Computed values

ZrTi2Sn2Se10 (C2/m) was studied in rev-vdW-DF2, where its mean density of states in a window of roughly ±0.4 eV centred on E$_{F}$ equals 0.289 states/eV per atom.
Within LDA, a neutral zirconium vacancy (V$_{\mathrm{Zr}}$) (next to 6 Al, 7 Au and 1 Ni) in Zr$_{2}$NiAu$_{3}$Al$_{2}$ (No. 156) (32-atom supercell, referenced to the pure elements) (remark: doubtful: it includes the strain energy of another functional's geometry) is found to have a defect formation energy of 3.08 eV.
Within PBEsol+DMFT, MnCo4Ge6 (I-42m) is found to have a maximum PM-phase persistent d-shell moment of 3.884 Bohr magnetons and a max. d-shell μ$_{inst}$ of 3.980 Bohr magnetons.
Hf2ZrIrN (Cmcm) was studied in PBEsol, where its ΔH$_{f}$ equals -1.23 eV per atom.
Within HSEsol, phosphorus at the nitrogen position (P$_{\mathrm{N}}$) (site 4 of 5) in Hf$_{8}$CN$_{5}$ (No. 1) (substitution level 1/10) is found to have a mean density of states in a window of roughly ±0.4 eV centred on E$_{F}$ of 0.389 states/eV per atom.
Ca$_{3}$LaY$_{3}$Te$_{8}$ (No. 166) was studied in r²SCAN+SOC, where its mean density of states in a window of roughly ±0.4 eV centred on E$_{F}$ equals 0.329 states/eV per atom.
Copper at the cobalt position (Cu$_{\mathrm{Co}}$) (16-fold site) in ZrCo$_{5}$ (No. 216) (substitution level 1/20) was studied in r2SCAN, where its unit-cell parameter a equals 6.720 Å, its mean dopant-site bond length (CN = 16) equals 2.822 Å and its lattice volume change on a per-atom basis equals 0.147 %.
Within MACE-MPA-0 (machine-learned potential), a SrMgH$_{4}$(0 1 0) slab (No. 36) (19.9 Å thick) is found to have a surface energy γ of 0.50 J m⁻².